First-principles data

## Ba1 Ca1 O6 Zr2 (Fm-3m, no. 225)
rigid-ion Morse (force field) results
remark: doubtful: the cell and its end members may not have kept one structure
ΔH_mix relative to BaZrO3 (Pm-3m) and CaZrO3 (Pm-3m): 5.518 meV per atom